Simulation summary

| Formula | Space group | Case | Functional | Remark | Result |
|---|---|---|---|---|---|
| the gas-phase abstraction Ti(N(CH3)2)3Cp + H → Ti(CH3NCH2)(N(CH3)2)2Cp + H2 | - | - | ωB97X-D3(BJ) | - | entropy of activation at 298 K and 1 bar (doublet pathway, from separated reactants) -102.8 J/(mol K); ZPE correction to the doublet barrier height measured from the isolated reactants -3.7 kJ/mol |
| gas-phase electron-impact dissociative ionization e + MoCl(OH) → Mo(OH)⁺ + Cl + 2e | - | - | r2SCAN-D4//ωB97X-D3(BJ) | not checked against measurements | thermodynamic threshold energy at 0 K 11.99 eV |
| the reaction CH2OH* → CH2* + OH* on Ru(10-11) | - | - | RPBE//rev-vdW-DF2 | - | transition-state energy relative to the adsorbed reactant 0.59 eV |
| the gas-phase dissociative electron attachment e⁻ + W(CO)5(PH3) → W(CO)5⁻ + PH3 | - | - | B2GP-PLYP-D3(BJ)//ωB97X-D3(BJ) | not checked against measurements | thermodynamic threshold energy at 0 K -0.28 eV |
| the aqueous cleavage of the Sn-O bond of Sn(CH3)(OH)2-OSn(OH)2CH3 (a cluster model of a tin-oxo resist) by HF2⁻ with NH4⁺ | - | 3 further explicit waters, etchant at 1 mol/L, its parts already together, a path on which the metal first binds the new group | ωB97M-V/SMD//B3LYP-D4 | this method missed its lab check; includes the metal's uptake of water; the metal may hold too few waters; forms with a further bridge, which can be much lower, were left out | ΔG of the reactant complex vs. separated reactants (25 °C) 0.1 kJ/mol; free energy of the Sn–F bond-forming transition state TS1 relative to the isolated reactants at 25 °C 4.4 kJ/mol; relative Gibbs energy of intermediate 1 (bond intact, new group other than H2O on the metal center, 25 °C, separated reactants = 0) -38.1 kJ/mol; ΔG of TS2 vs. separated reactants (Sn–F formation, 25 °C) 2.4 kJ/mol; second-intermediate free energy referenced to the free reactants (bond not yet broken, entering group other than water bonded to the metal, 25 °C) -34.8 kJ/mol; relative free energy of TS3 (2 H transfers, 25 °C, isolated reactants = 0) -8.2 kJ/mol |
| AsH$_3$ on an amorphous SiO$_2$ surface with an Si-CH$_3$ density of 4.1 nm⁻² | - | adsorbed as the whole molecule, 0.69 per square nanometre | RPBE-D3//r2SCAN+rVV10 | not checked against measurements; one small patch, and a learned potential made the glass | E$_{ad}$ (negative values indicate attraction to the surface) -0.33 eV |
| β-Ga$_2$O$_3$:Nb (C2/m) with [Nb] = 3.2×10²¹ cm⁻³ (8.33% of the Ga sites) | - | neutral dopant in a periodic supercell, site coordinated by 6 O, undoped r2SCAN lattice parameters, C$_s$ site symmetry, without SOC | r2SCAN | not checked against measurements; dopant states pin the Fermi level, so the carrier count is an estimate | dopant scattering strength for electrons 1.74 eV from the band edge at scattering vector 0.87 Å⁻¹, as rms matrix element times cell volume 24 eV Å³ |
| Ir(111) with a quarter monolayer of O adsorbed at fcc hollows in a (2×2) pattern | - | F atom (bonded to B, and to Ir of the surface) of intact adsorbed BF3, adsorbate coverage of 0.98 per nm² | r2SCAN ΔSCF on r2SCAN+rVV10 geometries | its lab check passed, but had no case like this; a bond of the surface opens | F 1s binding energy (referenced to the Fermi level, calibrated to one measured line) 684.33 eV |
| polar Pca2₁ phase of Hf$_{0.5}$Zr$_{0.5}$O$_2$ with 6.25 cat.% Si | - | (001) epitaxial film, biaxial strain of -2%, alloy modelled by one Hf$_{15}$Zr$_{15}$Si$_2$O$_{64}$ SQS, spatially uniform switching by oxygen transit through the metal planes, via Pbcm | r2SCAN | the same calculation in r2SCAN+rVV10 missed its lab check; real films switch at far lower fields | intrinsic coercive field for forward switching, from the steepest slope of the energy path 16.8 MV/cm; backward intrinsic coercive field (maximum-slope estimate from the switching path) 17.0 MV/cm |
| V_O near the a-ZrO$_2$/a-Al$_2$O$_3$ interface | - | mixed Al/Zr coordination (2 Al, 1 Zr), 0.5 Å inside a-Al$_2$O$_3$ from interface 2 | HSE06 | one site in one model | net magnetic moment (spin only) in charge state 0 0.00 μ_B; smallest Al-Zr spacing across the vacancy for defect charge 0 2.89 Å |
| gas-phase dissociative ionization e⁻ + RuCpH(CO)2 → RuH(CO)2⁺ + Cp + 2 e⁻ | - | - | ωB97M-V//ωB97X-D3(BJ) | not checked against measurements | thermodynamic threshold energy at 0 K 11.86 eV |
| Cu | Fm-3m | F trapped at a vacancy, F next to 12 Cu, including the vacancy's formation, F taken from HF with release of H2 | r2SCAN+rVV10 on rescaled r2SCAN geometries | not checked against measurements | solution energy without ZPE correction 2.09 eV |
| a C dangling bond (backed by three Si, a C adatom over a second-layer C) near the interface of SiO2 on the polar faces of 4H-SiC | - | 0.5 Å into the amorphous SiO2 from interface 1, the Si face, (0001), of 4H-SiC against SiO2, total charge 0, reaction: C• + H2 → C-H + H | r2SCAN+rVV10 | one path at one site in one model; the released atom ends up bonded, not free; the same calculation in HSE06 missed its lab check | forward barrier height 0.56 eV; reverse activation energy 2.69 eV; energy difference between final and initial states, E$_f$ − E$_i$ -2.13 eV |
| addition reaction WO$_2$Cl$_2$ + SiH$_4$ → W(SiH$_3$O)(OH)Cl$_2$ in the gas phase | - | - | ωB97X-D3(BJ) | - | S(products) − S(reactants) at 298 K and 1 bar -91.9 J/(mol K); ΔZPE_rxn 12.2 kJ/mol |
| amorphous HfO2 with 6.7 OH per nm² | - | reaction [C5H7O2]* + Ru(tmm)(CO)3 → [C5H7O2]Ru(tmm)(CO)2* + CO (Ru(tmm)(CO)3 = tricarbonyl(trimethylenemethane)ruthenium) at a full inhibitor layer of acetylacetone (enol) (bound by Hacac + OH* → C5H7O2* + H2O; 3.3 per nm²), 1.19 nm² cell | r2SCAN+rVV10 | not checked against measurements; one patch of a glass that a learned potential made | E$_{TS}$ relative to the separated reactants 1.82 eV; activation barrier relative to the adsorbed state 2.36 eV; E(adsorbed products) − E(separated reactants) 1.34 eV; ΔE, separated reactants → separated products 1.42 eV |
| Ruddlesden-Popper Sr3Ti2O7 with 1 Zr for Ti in 2 formula units | - | stress-free, space group C2, the ideal Ruddlesden-Popper cell's axes a ≤ b | LDA | not checked against measurements; its symmetry isn't settled | lattice parameter a 3.880 Å; lattice parameter b 3.881 Å; cell length c 20.414 Å; V/f.u. 153.68 Å^3; mean interoctahedral B–X–B bond angle 170.1 ° |